{"formula": "KVCl6", "sg": "C2/c", "xc": "r2SCAN", "high-frequency dielectric constant ε∞ (r2SCAN)": 5.88}